DFT results

When a (110) slab of Mg3AgCu2 (P4/mmm) (4.4 Å film) is calculated with GGA-PBEsol (remark: doubtful), the D(E) averaged from about 0.2 eV below to about 0.2 eV above E_F is 0.467 states/eV per atom. When the Si_Cu defect in B2 PdCu (Pm-3m) (1 in 16) is calculated with MACE-MPA-0 (machine-learned potential), the ΔE_sub is -2.11 eV. We ran GGA-PBEsol on a (010) slab of SrMg5In6 (Cmmm) (21.2 Å film) and found that its workfunction is 3.83 eV. When Cu2ZnGa2Se5 (Cm) is calculated with r²SCAN, the optical transition energy (median) is 4.572 eV. When a (11-20) slab of Na3LuCl6 (R-3) (14.0 Å film) is calculated with HSEsol, the computed smallest direct gap is 5.893 eV. We ran GGA-PBEsol on LiGaPb2O6 (P-31m) (remark: without LO-TO splitting) and found that its highest Γ-point phonon frequency is 660 cm⁻¹. When a 2D sheet of CaMgP2Se6 is calculated with GGA-PBEsol, the ionization energy is 6.18 eV. When the Ag_Au defect in Nb3Au2 (I4/mmm) (1 in 10) is calculated with r2SCAN-L (remark: doubtful: it includes the strain energy of another functional's geometry), the ΔE_sub is 0.61 eV. We ran GGA-PBEsol on Ti4CoIr3As4 (P-43m) and found that its computed band gap is 0.98 eV. We ran r2SCAN+rVV10 on a 2D sheet of WSeTe (C2/m) (4 layers) and found that its workfunction is 4.75 eV. When CaLaCuTe3 (P21/m) is calculated with r2SCAN+rVV10, the conduction-band effective mass is 0.46 m_0. When the Y_Ba defect (site 2 of 2) in Ba3Hf2BiO9 (P-3) (1 in 9) is calculated with GGA-PBEsol, the ΔE_sub is -1.23 eV.